First-principles data

Compound, Case, Theory, Remark, Initial-state In 1s core-level binding energy shift relative to the In average in the defect-free film [eV], Initial-state In 1s core-level binding energy shift relative to the same atom in the defect-free structure [eV]
underdense amorphous InGaZnO4 of density 4.75 g/cm³, "In atom (neighbours O at 2.06, 2.09, 2.09, 2.14 and 2.29 Å; nearest metal Ga at 2.94 Å; 2.35 Å from the defect) at an O vacancy (charge +2; the missing O was bonded to 3 In; nearest metals In at 2.3 Å, In at 2.5 Å, In at 2.7 Å, Ga at 3.2 Å and Ga at 3.6 Å)", DFT (r2SCAN), "not checked against measurements; a learned potential made the glass; without the cell's charged background, about 0.2 eV higher per unit of positive charge; with the core hole its sign may differ", 0.51, 0.84